Calculated properties

Fe2O13Ru2Sr8 [C2/m, #12] / HSE06 / computed band gap: 2.13 eV
KPaPtSe3 [Cmcm, #63] / r2SCAN+rVV10 / electron mass (along a): 4.6 m_e